Simulation summary

Q: What does ωB97M-V//ωB97X-D3(BJ) give for the gas-phase dissociative ionization e⁻ + HfCp(OH)3 → Hf(OH)3⁺ + Cp + 2 e⁻ (remark: not checked against measurements)?
A: The reaction threshold energy from thermochemistry at 0 K is 10.56 eV.

Q: What does rev-vdW-DF2 give for the bond scission of adsorbed CHOH that gives HCO* and H* on ruthenium (0001)?
A: The O-H separation at the saddle point for the dissociating bond is 1.34 Å, the absolute value of the transition-state imaginary frequency, frozen slab is 1454 1/cm, the net Bader charge on the adsorbate in the activated complex is -0.49 e and the ZPE correction to the forward barrier is -0.22 eV.

Task: estimate the transition-state theory on optB88-vdW//r2SCAN+rVV10 result for the reaction Mo(C6H6)2 → C12H11Mo* + H* (by C-H scission) at a full inhibitor layer of bis(dimethylamino)dimethylsilane (bound by SiMe2(NMe2)2 → SiC6H17N2* + ½ H2; 2.0 per nm²) on clean (110) surface of molybdenum (1.54 nm² slab cell, gas phase at 10 Pa) (remark: not checked against measurements; a structure isn't fully relaxed; an unconfirmed saddle; assumes that the H is carried off; the inhibitors move aside, over an unknown barrier; with estimated vibrations).
Answer: log₁₀ of the net reaction rate per surface site (s⁻¹) at 150 °C, side reactions ignored -12.8, log₁₀ of the net reaction rate per surface site (s⁻¹) at 250 °C, side reactions ignored -10.5 and log₁₀ of the net reaction rate per surface site (s⁻¹) at 350 °C, side reactions ignored -8.9

Q: What does transition-state theory on rev-vdW-DF2//r2SCAN+rVV10 give for the reaction O-[C4H12NSi]* + Hf(NMe2)4 → O-Hf(NMe2)3* + [C4H12NSi]NMe2 (Hf(NMe2)4 = tetrakis(dimethylamido)hafnium) at a full inhibitor layer of bis(dimethylamino)dimethylsilane (bound by SiMe2(NMe2)2 + H* → SiC4H12N* + C2H7N; 0.7 per nm²) on methylated amorphous SiO2 as a model for SiOCH, with 2.8 Si–CH3 nm⁻² and 1.4 OH nm⁻² (1.45 nm² slab cell, gas phase at 10 Pa) (remark: not checked against measurements; one patch of a glass that a learned potential made; the slab may have a lower form; with estimated vibrations)?
A: The log₁₀ of the net reaction rate per surface site (s⁻¹) at 150 °C, side reactions ignored is -23.6, the log₁₀ of the net reaction rate per surface site (s⁻¹) at 250 °C, side reactions ignored is -20.1 and the log₁₀ of the net reaction rate per surface site (s⁻¹) at 350 °C, side reactions ignored is -17.7.

Q: What does PBE0-D3(BJ) on r2SCAN+rVV10 geometries give for one Ar atom in a-SiCN:H (39 at.% H, Si36N22C28H54) (at the bottleneck of one simulation cell, centered 1.81 Å from the nearest atom of the unperturbed glass, shortest guest–host contact Ar···H 2.62 Å) (remark: not checked against measurements; the glass is a bond-switching model)?
A: The energy barrier for permeation from the gas phase to the highest saddle point on the most favourable path through the glass is 0.22 eV and the migration energy E_m (deepest site to the peak of the lowest-barrier path across the glass) is 0.45 eV.

Q: What does binary-encounter-Bethe (BEB) theory on Hartree-Fock orbitals with an ωB97M-V threshold give for gaseous C2HCl3 (name: trichloroethylene) (remark: not checked against measurements)?
A: The electron-impact ionization rate constant (Maxwellian EEDF, T_e = 2 eV) is 2.6e-16 m³/s, the electron-impact ionization rate constant (Maxwellian EEDF, T_e = 3 eV) is 2.2e-15 m³/s, the electron-impact ionization rate constant (Maxwellian EEDF, T_e = 5 eV) is 1.5e-14 m³/s and the electron-impact ionization rate constant (Maxwellian EEDF, T_e = 10 eV) is 8.4e-14 m³/s.

Task: estimate the r2SCAN meta-GGA result for oxygen vacancy in Pt(111)/amorphous SiO2/Pt(111) capacitor stack (distance to the outermost electrode plane 3.8 Å, interface 1, in am-SiO2, coordination 2 Si, sheet density 9.9×10¹³ cm⁻²) (remark: one site in one model).
Answer: Bader electron transfer from the defect to the electrode 0.00 and minimum Si-Si distance across the vacant site 2.40 Å

Task: estimate the r2SCAN meta-GGA result for F on O's site in amorphous InGaZnO4 (cooled at 3 K/ps) (charge +1, as a fluoride ion, with F bonded to Ga at 1.86 Å, Zn at 2.08 Å) (remark: a learned potential made the glass).
Answer: largest harmonic vibrational wavenumber with only the defect atoms free to move 442 1/cm and net Bader charge of that fluorine atom -0.78 e